First-principles data

Task: estimate the HSE06 on r²SCAN geometries result for an O atom (bonded to 2 Ga and 1 Zn; to 2 Ga and 2 Zn without the defect; 2.24 Å from the defect) at an O vacancy (charge +2; the missing O was bonded to 2 Ga and 1 Zn; nearest metals Zn at 1.8 Å, Ga at 2.2 Å, Ga at 2.3 Å, Zn at 2.9 Å and Zn at 3.4 Å) in amorphous InGaZnO₄ (a-InGaZnO₄) (remark: such values missed their lab check; a learned potential made the glass).
Answer: C_Q (e²qQ/h) of ¹⁷O 5.49 MHz